Calculated properties

crystal & symmetry & case & method & remark & pair binding energy (positive when binding is favorable) [eV] \\
\hline
molybdenum (Mo) & Im-3m, #229 & Al_Mo–Cl_Mo defect pair, 108-site supercell, pair separation 3.23 Å, lattice-site separation 3.15 Å, 2 common host neighbors & r²SCAN & this method missed its lab check on indium's pairs in Cu and Ag; may not be converged with the k-mesh & -0.095 \\
elemental ruthenium (Ru) & P63/mmc, #194 & Si-F complex (substitutional Si and off-center substitutional F on two Ru sites), 96-site supercell, pair separation 3.64 Å, lattice-site separation 4.27 Å, 3 common host neighbors, F coordinated by 3 Ru & RPBE on rescaled r2SCAN geometries & the same calculation in r2SCAN missed its lab check on indium's pairs in Cu and Ag; may include binding to the vacancy beside F; the interaction reaches far, so further shells and periodic images may matter & -0.137 \\